Relaxed structures from a DFT study of cleavage through a sheet of P on N sites in the (100) plane of TiN (Fm-3m); 2.79 P per nm² or 1 per 4 primitive cells of the plane, neutral cell, cut between atomic planes 2.12 Å apart, with Ti and N outermost on both sides

They can include metastable forms, forms that only their symmetry keeps from distorting, and reference structures, such as a clean host or a free molecule. Many lattices were held, and may come from another functional. Learned potentials proposed many of the starting structures, and made any amorphous part.

A slab (23 N, 1 P and 24 Ti atoms), relaxed in r2SCAN with the first 16 atoms held:
48
Lattice="5.9841 0 0 0 5.9841 0 0 0 23.1" pbc="T T F"
Ti 0.001 0 10.481
Ti 2.993 0 10.481
N 1.497 1.496 10.481
N 4.489 1.496 10.481
Ti 0.001 2.992 10.481
Ti 2.993 2.992 10.481
N 1.497 4.488 10.481
N 4.489 4.488 10.481
N 0.001 0 12.597
N 2.993 0 12.597
Ti 1.497 1.496 12.597
Ti 4.489 1.496 12.597
N 0.001 2.992 12.597
N 2.993 2.992 12.597
Ti 1.497 4.488 12.597
Ti 4.489 4.488 12.597
N 1.496 1.496 6.205
N 4.49 1.496 6.205
N 1.496 4.487 6.205
N 4.49 4.487 6.205
Ti 0.001 0 6.368
Ti 2.993 0 6.375
Ti 0.001 2.992 6.374
Ti 2.993 2.992 6.368
N 0.001 0 8.357
N 2.993 0 8.362
Ti 1.498 1.494 8.379
Ti 4.487 1.494 8.379
N 0.001 2.992 8.363
N 2.993 2.992 8.357
Ti 1.498 4.489 8.379
Ti 4.487 4.489 8.379
Ti 0.001 2.992 14.64
Ti 0.001 0 14.695
Ti 2.993 0 14.668
N 1.496 1.497 14.731
N 4.49 1.497 14.731
Ti 2.993 2.992 14.695
N 1.496 4.487 14.731
N 4.49 4.487 14.731
Ti 1.549 1.443 16.742
Ti 4.437 1.443 16.742
Ti 1.549 4.54 16.742
Ti 4.437 4.54 16.742
N 0.001 0 16.791
N 2.993 2.992 16.791
N 2.993 0 16.924
P 0.001 2.992 17.879

A periodic cell of the crystal with a sheet of the guest (Ti24PN23), relaxed in r2SCAN:
{"group": "P4/mmm", "cell": {"a": 5.984, "c": 12.88}, "sites": [["N", "1d", 0.5, 0.5, 0.5], ["N", "2e", 0, 0.5, 0.5], ["N", "2g", 0, 0, 0.1617], ["N", "2h", 0.5, 0.5, 0.1651], ["N", "4i", 0, 0.5, 0.1656], ["N", "4j", 0.2509, 0.2509, 0], ["N", "8r", 0.2512, 0.2512, 0.3307], ["P", "1b", 0, 0, 0.5], ["Ti", "1a", 0, 0, 0], ["Ti", "1c", 0.5, 0.5, 0], ["Ti", "2f", 0, 0.5, 0], ["Ti", "2g", 0, 0, 0.3199], ["Ti", "2h", 0.5, 0.5, 0.3309], ["Ti", "4i", 0, 0.5, 0.3314], ["Ti", "4k", 0.267, 0.267, 0.5], ["Ti", "8r", 0.2504, 0.2504, 0.165]]}
